CsAu3Se2 (space group #164) by HSE06 → calculated E_gap 2.45 eV
Cs2KCoH6 (space group #225) by HSE06 → calculated E_gap 4.16 eV
Li2Ge3ON4 (space group #29) by HSE06 → calculated E_gap 4.45 eV
CsPb2Ta3O10 (space group Amm2) by r²SCAN → calculated E_gap 2.79 eV
Cs2Re2S5 (space group #167) by HSE06 → calculated E_gap 1.79 eV
KNa(IO3)2 (space group #146) by r²SCAN → calculated E_gap 3.38 eV
Zr2WO6F2 (space group #35) by HSE06 → calculated E_gap 3.85 eV
RbScO2 (space group #194) by GW (G0W0 from r2SCAN) → calculated E_gap 5.98 eV